Computed values

fcc Ir(100) with one adsorbed Ta atom per cell, 118 Å² surface cell; PBEsol + Boltzmann transport (remark: the same calculation in r2SCAN missed its lab check); diffuse scattering fraction 1 - p (0 for specular scattering) 0.447; excess resistivity × film thickness per surface, thick-film limit 3.29 μΩ cm nm; per-defect diffuse scattering cross section 21.8 Å²; Δ(ρt) relative to the clean surface, per defect per nm² 1.60 μΩ cm nm